According to a collision-limit estimate on PBE0-D3(BJ), the gas-phase reaction [InBr]2 → 2 InBr (remark: not checked against measurements) has a log10 of the upper-bound first-order rate constant (s⁻¹) in the high-pressure limit at 200 °C of 6.9, a log10 of the upper-bound first-order rate constant (s⁻¹) in the high-pressure limit at 300 °C of 8.6 and a log10 of the upper-bound first-order rate constant (s⁻¹) in the high-pressure limit at 400 °C of 9.8.